Calculated properties

When Si_2O≡Si dangling bond near the Si(001)/Al2O3 interface (0.6 Å into the Si from interface 2, the lower (001) face of Si against Al2O3, total charge 0, reaction: Si-H → H in one of that atom's back bonds) is calculated with HISS + transition-state theory with a kT/h prefactor (remark: one path at one site in one model; the same calculation in HSE06 missed its lab check), the log10 of the zero-point-corrected forward rate per second (at 125 °C) is -15.5 and the log10 of the zero-point-corrected forward rate per second (at 400 °C) is -3.7.

We ran HISS + transition-state theory with a kT/h prefactor on a regular Hf-O bond near the interface of HfO2 on Si(001) (1.7 Å into the amorphous HfO2 from interface 1, the upper (001) face of Si against HfO2, total charge 0, reaction: among the atoms of Hf-O + HF, a step that breaks Si-O, O-Hf, O-H and Hf-F and forms Si-F, O-H and O-Hf) (remark: one path at one site in one model; a more direct path may be much lower; not checked against measurements) and found that its log10 of the zero-point-corrected forward rate per second (at 125 °C) is -19.9, its log10 of the zero-point-corrected forward rate per second (at 400 °C) is -6.3, its log10 of the zero-point-corrected reverse rate per second (at 125 °C) is -0.5 and its log10 of the zero-point-corrected reverse rate per second (at 400 °C) is 5.2.

When a C dangling-bond centre (C adatom over second-layer C, three Si neighbours) near the nitrided-SiO2 interface of polar-face 4H-SiC (0.5 Å into the amorphous SiO2 from interface 1, the Si face, (0001), of 4H-SiC against nitrided SiO2, total charge 0, reaction: C-H → bare C + H in a nearby bond) is calculated with HSE06 + transition-state theory with a kT/h prefactor (remark: one path at one site in one model; more than one step, with one saddle converged; a lower spin state wasn't relaxed; this method missed its lab check), the log10 of the zero-point-corrected forward rate per second (at 125 °C) is -55.3 and the log10 of the zero-point-corrected forward rate per second (at 400 °C) is -27.2.

When a Ge dangling bond backed by two Ge atoms and one Si atom near the interface of SiO2 on Si0.25Ge0.75(001) at its own lattice constant (0.5 Å into the Si0.25Ge0.75 from interface 2, total charge 0, reaction: Ge• + HCl → Ge-Cl + H) is calculated with HSE06 + transition-state theory with a kT/h prefactor (remark: one path at one site in one model; a route with other bond changes is lower; not checked against measurements), the log10 of the zero-point-corrected forward rate per second (at 125 °C) is -1.3 and the log10 of the zero-point-corrected forward rate per second (at 400 °C) is 4.7.

We ran LC-ωPBE + transition-state theory with a kT/h prefactor on a Si dangling bond (backed by three Si, a centre of the Pb family) near the interface of HfO2/SiO2 on Si(110) (0.8 Å into the Si from interface 4, the lower (110) face of Si against SiO2, total charge 0, reaction: Si• + H2 → Si-H + H) (remark: one path at one site in one model; the released atom ends up bonded, not free; the same calculation in HSE06 missed its lab check) and found that its log10 of the zero-point-corrected forward rate per second (at 125 °C) is 2.4, its log10 of the zero-point-corrected forward rate per second (at 400 °C) is 6.9, its log10 of the zero-point-corrected reverse rate per second (at 125 °C) is 2.0 and its log10 of the zero-point-corrected reverse rate per second (at 400 °C) is 6.7.

When a dangling bond of O3≡Ge• type near the Ge(001)/GeO2 interface (3.7 Å into the amorphous GeO2 from interface 2, total charge 0, reaction: Ge• + H2O → Ge-OH + H) is calculated with HSE06 + transition-state theory with a kT/h prefactor (remark: one path at one site in one model; the released atom ends up bonded, not free; the reactants have a lower arrangement; not checked against measurements), the log10 of the zero-point-corrected forward rate per second (at 125 °C) is -6.1 and the log10 of the zero-point-corrected forward rate per second (at 400 °C) is 1.9.

When a Si dangling bond (backed by three Si, a centre of the Pb family) near the interface of (001) silicon with a SiO2 overlayer (0.9 Å into the Si from interface 1, total charge 0, reaction: Si-H + H2O → Si-OH + H2) is calculated with HISS + transition-state theory with a kT/h prefactor (remark: one path at one site in one model; the reactants have a lower arrangement; not checked against measurements), the log10 of the zero-point-corrected forward rate per second (at 125 °C) is -4.5 and the log10 of the zero-point-corrected forward rate per second (at 400 °C) is 2.8.

When a regular arsenic-arsenic bond near the interface of Al2O3 with the arsenic-terminated (001) face of GaAs (1.5 Å into the GaAs from interface 2, the lower As-terminated (001) face of GaAs against Al2O3, total charge 0, reaction: As-As + H2O → As-OH + H-As) is calculated with r2SCAN + transition-state theory with a kT/h prefactor (remark: one path at one site in one model; may include a change elsewhere in the stack; more than one step, with one saddle converged; not checked against measurements), the log10 of the zero-point-corrected forward rate per second (at 125 °C) is -18.5, the log10 of the zero-point-corrected forward rate per second (at 400 °C) is -5.4, the log10 of the zero-point-corrected reverse rate per second (at 125 °C) is -5.0 and the log10 of the zero-point-corrected reverse rate per second (at 400 °C) is 2.5.

We ran r2SCAN + transition-state theory with a kT/h prefactor on a Si dangling bond (backed by two Si and one Ge, a model of the Pb1 centre) near the interface of SiO2 on Si0.75Ge0.25(001) strained to the silicon lattice (1.0 Å into the Si0.75Ge0.25 from interface 1, total charge 0, reaction: Si-H → H in one of that atom's back bonds) (remark: one path at one site in one model; the same calculation in HSE06 missed its lab check) and found that its log10 of the zero-point-corrected forward rate per second (at 125 °C) is -11.2 and its log10 of the zero-point-corrected forward rate per second (at 400 °C) is -1.1.

We ran HISS + transition-state theory with a kT/h prefactor on a regular Si-Ge bond near the interface of SiO2 on Ge(001) (0.2 Å into the amorphous SiO2 from interface 2, total charge 0, reaction: Si-Ge + H2O → Si-OH + H-Ge) (remark: one path at one site in one model; the bonds that change differ from those named; not checked against measurements) and found that its log10 of the zero-point-corrected forward rate per second (at 125 °C) is 0.0, its log10 of the zero-point-corrected forward rate per second (at 400 °C) is 5.5, its log10 of the zero-point-corrected reverse rate per second (at 125 °C) is -1.4 and its log10 of the zero-point-corrected reverse rate per second (at 400 °C) is 4.7.

When an O vacancy near the interface of amorphous La2O3 on amorphous HfO2 (5.7 Å into the amorphous La2O3 from interface 1, total charge +1, reaction: H in the O vacancy → the vacancy + H on a nearby anion) is calculated with HSE06 + transition-state theory with a kT/h prefactor (remark: one path at one site in one model; not checked against measurements), the log10 of the zero-point-corrected forward rate per second (at 125 °C) is -15.1, the log10 of the zero-point-corrected forward rate per second (at 400 °C) is -3.4, the log10 of the zero-point-corrected reverse rate per second (at 125 °C) is 9.7 and the log10 of the zero-point-corrected reverse rate per second (at 400 °C) is 11.3.

We ran HSE06 + transition-state theory with a kT/h prefactor on a V_O defect in the vicinity of the interface between HfO2/SiO2 and Si0.75Ge0.25(001) coherently strained to Si (2.6 Å into the amorphous SiO2 from interface 1, the upper (001) face of Si0.75Ge0.25 against SiO2, total charge 0, reaction: among the atoms of Si-Si + H2O, a step that breaks Si-H and O-H and forms Si-H and O-H) (remark: one path at one site in one model; a more direct path may be much lower; not checked against measurements) and found that its log10 of the zero-point-corrected forward rate per second (at 125 °C) is -25.0, its log10 of the zero-point-corrected forward rate per second (at 400 °C) is -9.3, its log10 of the zero-point-corrected reverse rate per second (at 125 °C) is -25.1 and its log10 of the zero-point-corrected reverse rate per second (at 400 °C) is -9.4.

We ran r2SCAN + transition-state theory with a kT/h prefactor on an O vacancy near the interface of SiO2 on the polar faces of GaN (5.5 Å into the amorphous SiO2 from interface 2, the N face, (000-1), of GaN against SiO2, total charge 0, reaction: Si-Si + H2 → Si-H + H-Si) (remark: one path at one site in one model; may include a change elsewhere in the stack; not checked against measurements) and found that its log10 of the zero-point-corrected forward rate per second (at 125 °C) is -11.1, its log10 of the zero-point-corrected forward rate per second (at 400 °C) is -1.1, its log10 of the zero-point-corrected reverse rate per second (at 125 °C) is -26.4 and its log10 of the zero-point-corrected reverse rate per second (at 400 °C) is -10.1.